Compound & System & Method & Remark & Infrared intensity (per cell, field normal to the surface) [km/mol] \\
\hline
dimerized Si(100)-(2×1) slab with one Si–NH2 and one Si–H bond per dimer (all Si–NH2 on the same side of the row) & band of the scissor of NH2 bonded to Hf and Si (one mode per cell) at the reacting site after the step N-H* + HfCl4 → N-HfCl3* + HCl, 1.2 nm² cell & r²SCAN+rVV10 & not checked against measurements; this method's intensities are noisy on Si and Ge, and weak ones by twofold or more; the product may have lower forms & 1.8 \\
amorphous SiO2 with 4.1 OH per nm² & band of the O-H stretch of weakly hydrogen-bonded OH bonded to Si (one mode per cell) at the reacting site before the step O-H* + O-Hf(NEtMe)3* → (O)2Hf(NEtMe)2* + HNEtMe (earlier: Hf(NEtMe)4 binds at O-H and loses NEtMe as HNEtMe), 1.5 nm² cell & r²SCAN+rVV10 & not checked against measurements; one small patch, and a learned potential made the glass & 5.8 \\